Simulation summary

At the r2SCAN level, U2RhGa3 in P63/mmc shows a volume of 18.3 Å³/atom. According to r2SCAN, the (10-11) surface plane of Bi16AuSc15S48 in R3 has a surface energy of 0.56 J/m2. According to HSE06, wurtzite-stannite Ag2ZnSiS4 has a calculated least direct gap of 2.51 eV, a calculated band gap with spin-orbit coupling of 2.51 eV, a density of 4.30 g/cm³ and an energy above competing phases of 14 meV/atom. In experiments on Ag2ZnSiS4 (Pc), the optical gap is 3.28 eV. In experiments on Ag2ZnSiS4 (monoclinic, Pc), the band gap is 3.28 eV (direct) and the density is 4.366 g/cm³ (calculated from X-ray cell). At the r2SCAN level, the (010) surface plane of W3B in Cmcm shows a surface energy of 3.09 J/m2. According to r2SCAN, a dilute Mg solute in Ti4N5 in I4/m has a heat of solution of Mg of -1.53 eV, a heat of solution of Mg at saturation of 0.75 eV and a change of volume by one atom of Mg of 3.1 Å³. At the r2SCAN level, a neutral Ba vacancy defect (Vac_Ba) in Ba2Lu2O5 in Ima2 (at the Ba-rich extreme) shows a formation energy of 7.27 eV. According to r2SCAN, the (103) surface plane of La3Zn4Ga4 in Immm has a surface energy of 1.16 J/m2. According to r2SCAN, HfTaSe in P4/nmm has a shear modulus of 41 GPa and a Young's modulus of 101 GPa.